DFT results

Within B3LYP-D4/C-PCM, HF$_2$⁻ attack on the germanium model cluster GeH(GeH$_3$)$_2$-H in water with cleavage of the Ge–H bond (1 M etchant, +6 explicit H2O, direct reaction, no adduct formed) (remark: this method missed its lab check; ωB97M-V's barriers for Ge and SiGe are far above those from measured etch rates) is found to have a ΔG at 25 °C from the lower to the upper of the two points defining the ωB97M-V barrier of 130.9 kJ mol⁻¹. Within ωB97M-V//ωB97X-D3(BJ), the gas-phase dissociation Mo(NtBu)Me2⁻ → MoMe2⁻ + NtBu (remark: not checked against measurements; a ground state's spin is unsure) is found to have a 0 K dissociation energy of 4.70 eV.